rev-vdW-DF2 on r2SCAN+rVV10 geometries gives a lone iron (Fe) atom on free-standing monolayer h-BN with a six-atom vacancy (one ring) singly H-terminated at each of 6 rim atoms (remark: the same calculation in r2SCAN+rVV10 missed its lab check; a lower path may be missing) a relative energy of the permeation transition state (reference: isolated atom) of -0.14 eV and a transition-state energy for passing through the sheet, relative to an adatom on the pristine sheet of 0.15 eV.
HSE06+rVV10 on r2SCAN+rVV10 geometries gives one Ru atom on suspended graphene with a H-saturated double vacancy, each of its 4 edge atoms bearing one H (remark: the same calculation in r2SCAN+rVV10 missed its lab check) a relative energy of the permeation transition state (reference: isolated atom) of -1.69 eV and a transition-state energy for passing through the sheet, relative to an adatom on the pristine sheet of -0.33 eV.